According to PBE0-D3(BJ)/SMD//B3LYP-D4 with no outer waters and a literature proton hydration energy, the ionization of [Ta(C₂O₄)(OH)₃(H₂O)] in water to its conjugate base [Ta(C₂O₄)(OH)₄]⁻ and H⁺ (ligand, in any protonation state: oxalate) (remark: the same calculation in ωB97M-V/SMD missed its lab check; the method's mean absolute error on like measurements is 4.1 log units) has a pKa at 25 °C of 2.1.

According to HSE06 on r2SCAN geometries, the (111) coherent twin boundary in beryllium telluride [F4̄3m] (a rotation twin) (remark: not checked against measurements) has a fault energy of 11.5 mJ/m².

At the RPBE + defect scattering theory level, boron displaced off-center from the cobalt lattice site in cobalt monosilicide [P2₁3] (remark: not checked against measurements; only the initial slope, as a whole at.% may add far less; may not be converged with the cell's size) shows a residual resistivity in the dilute limit of 1650 μΩ cm per at.%.

According to r²SCAN, Ta on Al's site in YAG (Y3Al5O12) [Ia-3d] (on the 16a site with 6 O neighbours at a mean 1.92 Å) (remark: this charge state isn't settled) has a distance from the Ta atom to its nearest neighbour, O (charge 0) of 2.04 Å and a displacement of the Ta atom from the lattice site (charge 0) of 0.18 Å.

At the optB88-vdW//rev-vdW-DF2 level, the reaction Ti(N(CH3)2)2(CH3)Cl* → Ti(N(CH3)2)2Cl* + CH3* on Al-terminated Al3Ti(110) (remark: the same calculation in rev-vdW-DF2 missed its lab check) shows an activation barrier from the adsorbed reactant of 0.46 eV.

At the LAK on r2SCAN geometries level, an In atom (bonded to 5 O; 3.67 Å from the defect) at an O vacancy (charge +2; the missing O was bonded to 1 In and 3 Zn; nearest metals Zn at 2.0 Å, Zn at 2.3 Å, In at 2.6 Å, Zn at 2.7 Å and Zn at 3.3 Å) in amorphous oxide of In and Zn in the atomic ratio 1:3 (remark: such values missed their lab check, which had only other elements; a learned potential made the glass) shows a quadrupole coupling C_Q of ¹¹⁵In of 214 MHz.

At the harmonic transition-state theory on r2SCAN+rVV10//rev-vdW-DF2 level, the dissociation step *SiI(CH₃)₃ → *SiI(CH₃)₂ + *CH₃ on the (111) facet of Cu (remark: the same calculation in rev-vdW-DF2 missed its lab check on barriers; an adsorbate has partly split; only an estimate, as no saddle converged) shows a log10 of the backward rate constant in s⁻¹ (300 °C, per site at unit coverages) of 2.2.

According to LDA, GaN in the wurtzite structure ((0001) film at 0% biaxial strain, single domain) (remark: not checked against measurements) has a piezoelectric constant d33,f of a clamped film (along its normal) of 1.98 pm/V.

According to r2SCAN+rVV10, the reaction O-H* + MoO2Cl2 → O-MoO2Cl* + HCl at a full inhibitor layer of 1,3-diisopropylimidazol-2-ylidene (bound by IiPr + H* → C9H17N2*; 0.7 per nm²) on amorphous SiO₂ with 4.1 OH per 100 Å² of surface (1.45 nm² cell) (remark: not checked against measurements; one patch of a glass that a learned potential made; the slab has a lower form) has a reaction energy (from the separated reactants to the separated products) of -0.82 eV.

According to harmonic transition-state theory on r2SCAN+rVV10//rev-vdW-DF2, the reaction Ru(Me-amd)2(CO)2* + H* → Ru(Me-amd)(CO)2* + HMe-amd* on Ru(10-11) (HMe-amd: N,N'-dimethylacetamidine, Me-amd: N,N'-dimethylacetamidinate) (remark: the same calculation in rev-vdW-DF2 missed its lab check on barriers; the saddle is only one stage's, and another may be higher; DFT didn't follow the whole path) has a log10 of the forward rate constant in s⁻¹ (200 °C, per site at unit coverages) of -6.7, a log10 of the forward rate constant in s⁻¹ (300 °C, per site at unit coverages) of -3.1, a log10 of the forward rate constant in s⁻¹ (400 °C, per site at unit coverages) of -0.6 and a log10 of the backward rate constant in s⁻¹ (300 °C, per site at unit coverages) of -8.4.

At the LAK + Boltzmann transport with a constant relaxation time level, InPdCa [Pnma] (r2SCAN structure, axes b < a < c) (remark: the same calculation in r2SCAN missed its lab check on Hall coefficients for a constant mean free path; a component's sign depends on the scattering that is assumed; so anisotropic that a polycrystal's value can lie far from the mean) shows an ordinary weak-field Hall coefficient at 295 K (negative if electron-like) (field along a) of 5.02 ×10⁻¹⁰ m³/C, an ordinary weak-field Hall coefficient at 295 K (negative if electron-like) (field along b) of 1.71 ×10⁻¹⁰ m³/C, an ordinary weak-field Hall coefficient at 295 K (negative if electron-like) (field along c) of 1.75 ×10⁻¹⁰ m³/C and an ordinary weak-field Hall coefficient at 295 K (negative if electron-like) (averaged over directions) of 2.83 ×10⁻¹⁰ m³/C.

At the r2SCAN-D4//ωB97X-D3(BJ) level, the gas-phase silylation Pt(MeCp)(CH3)3 + SiH2Cl2 → Pt(SiHCl2)(MeCp)(CH3)2 + CH4 (remark: not checked against measurements; DFT didn't confirm the whole path; part of the path wasn't followed, so the barrier may be higher) shows a transition-state enthalpy at 298 K (relative to the separated reactants, singlet path, step 2 of 2) of 83.7 kJ/mol.